DFT results

formula, space group, functional, remark, B/G, longitudinal wave velocity [km s⁻¹], S-wave velocity VS [km s⁻¹], mean sound speed [km s⁻¹], characteristic Debye temperature Θ [K], minimal lattice thermal conductivity (k_min) [W/m·K]
Ta-Nb-Mo compound TaNb2Mo2, Cmcm, DFT-r2SCAN, "metallic, and in good metals electrons carry most of the heat", 3.61, 5.20, 2.34, 2.64, 306, 0.83